DFT results

formula, symmetry, case, method, remark, maximum zone-center phonon frequency (no LO-TO splitting) [cm-1]
LiHfIrGe, F-43m, +3% shear strain between [001] and [110], GGA-PBEsol, without LO-TO splitting, 418